uncovered (110) face of molybdenum, surface Mo atom (bonded to 10 Mo, and to Cl of the adsorbate; level with the adsorbate-free surface's top heavy atom; one of 3 alike) beside the adsorbed product of the step SiH2Cl* → SiH2* + Cl* (earlier: SiH2Cl2 dissociates at its bond to Cl), adsorption density 0.89 nm⁻²; r2SCAN on r2SCAN+rVV10 geometries (remark: the product may have lower forms); ground-state QTAIM charge of Mo 0.12 e; final-state Bader charge of Mo, including the core-hole charge -0.30 e; max–min spread in initial-state Mo 3d5/2 chemical shifts among like atoms 0.08 eV
Al3Ni5 in Cmmm, Cl_Ni, 2a Wyckoff site of Ni, a shorter than b; RPBE (remark: not checked against measurements); formation energy relative to the most stable Cl site in the extreme Ni-rich limit, where a native defect has zero formation energy 0.66 eV; formation energy relative to the most stable Cl site in the extreme Al-rich limit, where a native defect has zero formation energy 0.13 eV; ΔE_f relative to the most stable Cl site (midpoint chemical potentials) 0.23 eV
In-Ga-Zn oxide (amorphous, 2:1:1 metal atomic ratio), O atom (bonded to 3 In and 1 Zn; 2.81 Å from the defect) at interstitial H (charge +1; as a hydroxyl; nearest metals Zn at 2.5 Å, In at 2.7 Å, In at 2.8 Å, In at 3.2 Å and In at 3.2 Å); r2SCAN meta-GGA (remark: not checked against measurements; a learned potential made the glass; without the cell's charged background, about 0.2 eV higher per unit of positive charge; with the core hole its sign may differ); ΔE_B(O 1s, initial state) with respect to the pristine-film O average 0.28 eV; defect-induced initial-state shift in the O 1s binding energy of the same atom 0.00 eV
5-layer stack of WS2 in AbA CaC BcB CbC BaB stacking, site order: bottom to top, uppercase = anion; r2SCAN+rVV10 (remark: not checked against measurements); VB edge position at Γ relative to E_vac on the upper side -5.348 eV; VBM weight on layer 1 from the bottom 13 %; VBM weight on layer 2 from the bottom 38 %; VBM weight on layer 3 from the bottom 31 %; VBM weight on layer 4 from the bottom 15 %; VBM weight on layer 5 from the bottom 4 %
antiparallel SnS2/GaSe heterobilayer with AbbA BaC stacking (SnS2 on top), atomic planes listed from the bottom, A/B/C for anions, layers strained to share one in-plane unit cell; DFT-LDA (remark: not checked against measurements); van der Waals gap (distance between facing atomic planes) 2.958 Å; dipole potential step (upper vacuum relative to lower vacuum) -138.9 mV; interlayer shear mode of rigid layers 17.5 1/cm; rigid-layer LBM frequency 31.2 1/cm
unsupported 5-cation-layer ZrO2 (011) slab cleaved from the antipolar Pbca phase, indexing cell: 10.1 × 5.3 × 5.1 Å, adsorbates: none; r2SCAN+rVV10 (remark: not checked against measurements; the k-mesh can miss a band edge); energy from the valence band maximum to the vacuum level (average of both surfaces) 6.39 eV; electron affinity E_vac − E_C (avg. of both sides) 2.34 eV; calculated energy gap (counting any surface states) 4.05 eV
gaseous TeEtF⁺, doublet, cation of: ethylfluorotellurium; ωB97X-D3(BJ); zero-point energy 1.838 eV
a rearranged form of bare monoclinic HfO2(001), after replacing 5.7 O per nm² by 2 Cl each, 1.05 nm² cell; HSE06//r2SCAN+rVV10 (remark: a rebuilt layer, which a real surface needn't reach); E_HOMO of the slab's top half (vs. vacuum level) -9.02 eV; local LUMO energy in the slab's upper half (vacuum level as zero) -3.39 eV